Calculated properties

BeY₃CrS₇ (space group #173), sulfur-site phosphorus (site 2 of 3), 1 in every 14 substituted by r2SCAN (remark: not the ground state) -> calculated widest gap in the density of states around EF 0.623 eV, calculated ε(lowest unoccupied) − ε(highest occupied) 0.389 eV
CsRb₂YI₆ (space group #146), neutral cesium-on-rubidium antisite defect (site 2 of 2), 30-site supercell by PBEsol -> calculated widest gap in the density of states around EF 3.504 eV, calculated ε(lowest unoccupied) − ε(highest occupied) 3.504 eV
stannite Cu₂CdSiTe₄ by LAK -> calculated widest gap in the density of states around EF 0.906 eV, calculated ε(lowest unoccupied) − ε(highest occupied) 0.906 eV
In₄P₃Sb (space group #1) by B1WC -> calculated widest gap in the density of states around EF 0.450 eV, calculated ε(lowest unoccupied) − ε(highest occupied) 0.450 eV